Sm2YCuO5 (P21/m, no. 11) by r²SCAN => ρ_calc 6.59 g/cm³
Ca2CuTeO6 (P21/c, no. 14) by r²SCAN => ρ_calc 5.19 g/cm³, decomposition energy (negative if stable) 31 meV per atom, cohesive energy 4.76 eV atom⁻¹
K4BN2Cl (P21, no. 4) by r²SCAN => ρ_calc 2.06 g/cm³, decomposition energy (negative if stable) 29 meV per atom, cohesive energy 3.51 eV atom⁻¹
Li2Si3S (R3m, no. 160) by r²SCAN => ρ_calc 2.02 g/cm³, decomposition energy (negative if stable) 140 meV per atom, cohesive energy 3.97 eV atom⁻¹
Fe5N (Pbam, no. 55) by r²SCAN => ρ_calc 7.33 g/cm³, decomposition energy (negative if stable) 17 meV per atom, cohesive energy 4.74 eV atom⁻¹, density of states at the Fermi level 0.44 per eV per atom
MgZrTe3 (P21/m, no. 11) by r2SCAN+rVV10 => ρ_calc 5.65 g/cm³, decomposition energy (negative if stable) 18 meV per atom, cohesive energy 4.09 eV atom⁻¹, density of states at the Fermi level 0.09 per eV per atom
CrSi3 (P21/m) by r²SCAN => ρ_calc 4.11 g/cm³, cohesive energy 4.43 eV atom⁻¹, density of states at the Fermi level 0.04 per eV per atom
InMoO3 (Cm, no. 8) by r²SCAN => ρ_calc 5.63 g/cm³, decomposition energy (negative if stable) 90 meV per atom, cohesive energy 5.11 eV atom⁻¹, density of states at the Fermi level 0.07 per eV per atom
Ni2InAlO5 (Cmcm, no. 63) by r2SCAN+U => ρ_calc 6.44 g/cm³, decomposition energy (negative if stable) 69 meV per atom
NiZrSe5 (Pmn21, no. 31) by r2SCAN+rVV10 => ρ_calc 6.01 g/cm³, decomposition energy (negative if stable) 99 meV per atom, cohesive energy 4.25 eV atom⁻¹, density of states at the Fermi level 0.13 per eV per atom
Ca4TiO5 (Cmcm, no. 63) by r2SCAN+U => ρ_calc 3.67 g/cm³, decomposition energy (negative if stable) 94 meV per atom
Ti3Cr2PdGe3 (Amm2) by r²SCAN => ρ_calc 6.92 g/cm³, decomposition energy (negative if stable) 46 meV per atom, cohesive energy 4.58 eV atom⁻¹, density of states at the Fermi level 0.69 per eV per atom
CaRu2Se5 (Pca21) by r²SCAN => ρ_calc 6.53 g/cm³, decomposition energy (negative if stable) 65 meV per atom, cohesive energy 4.32 eV atom⁻¹
Ta7Si (Pm-3, no. 200) by r²SCAN => ρ_calc 15.33 g/cm³, decomposition energy (negative if stable) 86 meV per atom, cohesive energy 7.71 eV atom⁻¹, density of states at the Fermi level 0.91 per eV per atom
KNiCoSe2 (I-4m2, no. 119) by GGA-PBEsol => ρ_calc 5.39 g/cm³, decomposition energy (negative if stable) 25 meV per atom, density of states at the Fermi level 0.53 per eV per atom
MnHf3Mo8O32 (R-3m) by r2SCAN+U => ρ_calc 2.84 g/cm³, decomposition energy (negative if stable) 66 meV per atom
Li3WO4(OH) (Cc) by r²SCAN => ρ_calc 5.06 g/cm³, cohesive energy 5.08 eV atom⁻¹
PrCd3O5 (P-6m2, no. 187) by r²SCAN => ρ_calc 6.40 g/cm³, decomposition energy (negative if stable) 242 meV per atom, density of states at the Fermi level 0.09 per eV per atom
CaMnSi (P4/nmm, no. 129) by r²SCAN => ρ_calc 3.29 g/cm³, decomposition energy (negative if stable) -87 meV per atom, cohesive energy 3.86 eV atom⁻¹, density of states at the Fermi level 0.03 per eV per atom
Cu2Al2O5 (P-1, no. 2) by r²SCAN => ρ_calc 4.91 g/cm³, decomposition energy (negative if stable) 61 meV per atom, cohesive energy 5.36 eV atom⁻¹
CuCo2FeO5 (P21/m, no. 11) by r2SCAN+U => ρ_calc 6.01 g/cm³, decomposition energy (negative if stable) 82 meV per atom
TaMo2C2 (Pbcn, no. 60) by r²SCAN => ρ_calc 11.05 g/cm³, decomposition energy (negative if stable) 32 meV per atom, cohesive energy 7.21 eV atom⁻¹, density of states at the Fermi level 0.41 per eV per atom
Mg2GeO4 (Imma) by r²SCAN => ρ_calc 4.30 g/cm³, decomposition energy (negative if stable) 8 meV per atom, cohesive energy 5.21 eV atom⁻¹ [expt.: Mg2GeO4 (olivine, Pnma): density 4.04 g/cm³]
SrMn3O4 (P63mc) by r2SCAN+U => ρ_calc 4.39 g/cm³, decomposition energy (negative if stable) 62 meV per atom